compound, space group, system, experiment, functional, formation energy from the elements [eV per atom]
Ba₂LaTaO₆, "C2/m, monoclinic", -, -, HSE06 hybrid DFT, -3.19
BaPd₂P₂, "I4/mmm, tetragonal", -, -, r2SCAN meta-GGA, -0.84
Sr2HgUO6, C2/m, -, -, r2SCAN meta-GGA, -2.72
Li₂BeAs, "P4/nmm, tetragonal", -, -, r2SCAN meta-GGA, -0.25
AlIBr₄, "C2/m, monoclinic", -, -, rev-vdW-DF2, -0.72
Hg₂InNbF₆, "P-31m, trigonal", -, -, r²SCAN+rVV10, -2.36
K₂BeVF₆, "Fm-3m, cubic", -, -, r²SCAN+U, -3.13
ordered GeI₀.₅Cl₁.₅, "Pm, monoclinic", -, -, r²SCAN+rVV10, -0.75
Y₂O₂(SO₄) (yttrium oxysulfate), "C2/c, monoclinic", -, -, r²SCAN+D4, -3.01
Ti3IrN, I4/mcm, -, -, DFT (PBE), -1.16
NaZr₃Te₃, "P6₃/m, hexagonal", -, -, r²SCAN+rVV10, -0.77
SrCd, "Pm-3m, cubic", spin polarization neglected, -, r2SCAN meta-GGA, -0.34
La₂CI₂, "R-3m, rhombohedral", -, -, r²SCAN+D4, -1.11
CsIO₃ (cesium iodate), "R3m, rhombohedral", -, "CsIO3 (phase not stated): formation enthalpy -525.9 kJ/mol, or -1.09 eV/atom (298 K)", r2SCAN meta-GGA, -1.02
BaZr(AsO₄)₂, "C2/m, monoclinic", -, -, r²SCAN+rVV10, -2.43
CsRbS8, C2, -, -, r2SCAN meta-GGA, -0.46
YNbGe, P4/nmm, -, -, r2SCAN meta-GGA, -0.76
NaCuH₃, "Pm-3m, cubic", -, -, r2SCAN meta-GGA, -0.08
KNa₂S, "P-3m1, trigonal", -, -, r2SCAN meta-GGA, -0.82
Cs₂MnCrBr₆, "I4/mmm, tetragonal", -, -, r²SCAN+U+rVV10, -1.52
MgAu₂F₁₂, "P-4m2, tetragonal", -, -, r²SCAN+rVV10, -1.47
Na₃MgPd₂Hg₄, "P4/mbm, tetragonal", -, -, DFT (PBEsol), -0.29
NaPd₃H₂, "P4/mmm, tetragonal", -, -, r2SCAN meta-GGA, -0.14
CaPtN, "P4/mmm, tetragonal", -, -, r²SCAN+rVV10, -0.84
Y₂SbO₂, "P-3m1, trigonal", -, -, r²SCAN+rVV10, -2.94
K₃AsSeS₃, "R3c, rhombohedral", -, -, r2SCAN meta-GGA, -1.02
ScC, Immm, -, -, r2SCAN meta-GGA, -0.53
cubic BAs, F-43m, -, -, r2SCAN meta-GGA, -0.10
PNS₂, "C222₁, orthorhombic", -, -, r²SCAN+rVV10, -0.17
ZnGeO₃ (zinc metagermanate), "R3m, rhombohedral", -, -, r2SCAN meta-GGA, -1.56
C₅H₄O₃N₄, "P1, triclinic", -, -, HSE06+D3, -0.51
PbLaAlTiO₆, "R3, rhombohedral", -, -, r2SCAN meta-GGA, -3.05